Simulation summary

When HfTi2O [Cmmm] is calculated with DFT-PBEsol, the electrical resistivity at 300 K is 22.9 micro-ohm cm.
When YRh3C [Pm-3m] is calculated with DFT (r2SCAN), the electrical resistivity at 300 K is 25.0 micro-ohm cm.
We ran DFT (r2SCAN) on Ir7Dy4Ge6 [Im-3m] and found that its electrical resistivity at 300 K is 42.9 micro-ohm cm.
When Rh2Hf [Pnma] is calculated with DFT (r2SCAN), the electrical resistivity at 300 K is 55.1 micro-ohm cm.
When ScZr6N8 [Fm-3m] is calculated with DFT (r2SCAN), the electrical resistivity at 300 K is 18.2 micro-ohm cm.
We ran DFT (r2SCAN) on Ag3PtY4 [Im-3m] and found that its electrical resistivity at 300 K is 21.6 micro-ohm cm.
When cubic niobium carbide is calculated with DFT (r2SCAN), the electrical resistivity at 300 K is 23.3 micro-ohm cm. As measured, it has a resistivity of 35 μΩ cm (cubic (A1)).
When CuSr2GeSi2 [Fmmm] is calculated with DFT-PBEsol, the electrical resistivity at 300 K is 58.4 micro-ohm cm.
When ZrGa2 [Cmmm] is calculated with DFT (r2SCAN), the electrical resistivity at 300 K is 20.8 micro-ohm cm.
We ran DFT (r2SCAN) on La3BaSe4 [R-3m] and found that its electrical resistivity at 300 K is 38.0 micro-ohm cm.
We ran DFT-PBEsol on Sc4As3S [Cmmm] and found that its electrical resistivity at 300 K is 16.4 micro-ohm cm.
When VTc2Si [Fm-3m] is calculated with DFT-PBEsol, the electrical resistivity at 300 K is 14.3 micro-ohm cm.